Calculated properties

Ge3SSeTe (Cm, #8) by rev-vdW-DF2 → computed band gap 0.54 eV